Simulation summary

[PET-OMat-S+D3(BJ) (machine-learned potential)] HfNBr, 2D form, under an in-plane biaxial strain of +3%: total energy per atom referenced to zero strain = 23.95 meV per atom, mean normal membrane stress (tension positive) = 5.009 N/m
[PBE] monoclinic NbVO₅ (space group Cc), ε_[001] = +4.5%, uniaxial: total energy per atom referenced to zero strain = 6.679 meV per atom, uniaxial stress σ (positive in tension) = 4.038 GPa
[PET-OMAD-S (machine-learned potential)] rhombohedral HfZrTi₂N₄ (space group R3m), +2% isotropic strain within the (0001) plane: total energy per atom referenced to zero strain = 9.933 meV per atom, mean in-plane normal stress in the tension-positive convention = 7.501 GPa
[r2SCAN] orthorhombic LaPtInSi₂ (space group Pmm2), ε_[100] = +2%, uniaxial (remark: doubtful: it includes the strain energy of another functional's geometry): total energy per atom referenced to zero strain = 2.733 meV per atom
[Stillinger-Weber (force field)] trigonal ordered CdSe₀.₅Te₀.₅ (space group P3m1), -1% isotropic strain within the (112̄0) plane: total energy per atom referenced to zero strain = 1.719 meV per atom, mean in-plane normal stress in the tension-positive convention = -0.901 GPa
[GFN1-xTB (tight binding)] rutile (TiO₂), +0.75% isotropic strain within the (001) plane: total energy per atom referenced to zero strain = 0.733 meV per atom, mean in-plane normal stress in the tension-positive convention = 1.686 GPa
[optB88-vdW] monoclinic ordered Ge₀.₆₂₅Si₀.₃₇₅ (space group Cm), +3% (001) biaxial strain, out-of-plane dimension fixed: total energy per atom referenced to zero strain = 19.60 meV per atom, mean in-plane normal stress in the tension-positive convention = 4.267 GPa
[GFN1-xTB (tight binding)] trigonal ordered WS₀.₅Se₁.₅ (space group P3m1), +1.5% isotropic strain within the (0001) plane: total energy per atom referenced to zero strain = 5.293 meV per atom, mean in-plane normal stress in the tension-positive convention = 3.007 GPa